Computed values

* CsCl-type GdAg: r2SCAN states at the Fermi level 0.57 per eV per atom
* tetragonal BaMgIrAl₂ (space group No. 123): r2SCAN states at the Fermi level 0.33 per eV per atom
* Mg2Rh (space group I4/mmm): r2SCAN states at the Fermi level 0.30 per eV per atom
* rhombohedral Zn₆GaAl₁₂ (space group No. 148): r2SCAN states at the Fermi level 0.33 per eV per atom
* Ba5GaAt5 (space group C2/m): r2SCAN+rVV10 states at the Fermi level 0.12 per eV per atom
* BaCaPdZn (space group R3m): r2SCAN+rVV10 states at the Fermi level 0.56 per eV per atom
* orthorhombic Y₂Sc₅Ni₃ (space group No. 36): r2SCAN states at the Fermi level 0.96 per eV per atom
* tetragonal Sr₈InBi₅ (space group No. 82): r2SCAN+rVV10 states at the Fermi level 0.32 per eV per atom
* monoclinic Ag₅AsS₅ (space group No. 12): r2SCAN states at the Fermi level 0.38 per eV per atom
* tetragonal Y₂AuZn₃Ga₄ (space group No. 115): r2SCAN states at the Fermi level 0.30 per eV per atom
* YInGe (space group Cmcm): r2SCAN states at the Fermi level 0.31 per eV per atom
* TiCo4Si2 (space group P42/mnm): r2SCAN states at the Fermi level 0.72 per eV per atom
* monoclinic V₄Mo₂Al₃C₃ (space group No. 15): r2SCAN states at the Fermi level 0.46 per eV per atom
* Bi3PdO7 (space group C2221): r2SCAN states at the Fermi level 0.42 per eV per atom
* cubic Sc₄CoZn (space group No. 216): r2SCAN states at the Fermi level 0.81 per eV per atom
* orthorhombic Ba₄Ag₃Zn (space group No. 25): r2SCAN states at the Fermi level 0.79 per eV per atom